{"formula": "trigonal PtHfSe3Te", "sg": "P3m1", "case": "Zr_Hf, 1 in 4", "xc": "PBE+D3(BJ)", "density of states N(E) averaged over approximately EF ± 0.4 eV [states/eV per atom]": 0.236}
{"formula": "yuanjiangite (SnAu)", "case": "(10-10) surface plane, 7.6 Å film", "xc": "DFT (r2SCAN)", "calculated E_gap [eV]": 0.00, "lab value": "bulk SnAu (B8_1, P63/mmc): band gap = 0 eV (a metal, no gap)"}
{"formula": "trigonal InBP2", "sg": "P3m1", "case": "(11-20) surface plane, 5.5 Å film", "xc": "DFT (PBE)", "average nearest-neighbour interatomic distance [Å]": 2.096, "z_max − z_min of the slab's atomic positions [Å]": 4.326, "shortest interatomic distance [Å]": 1.906}
{"formula": "hexagonal RuAg", "sg": "P-6m2", "case": "(11-20) surface plane, 8.1 Å film", "xc": "DFT (PBEsol)", "density of states N(E) averaged over approximately EF ± 0.2 eV [states/eV per atom]": 1.029}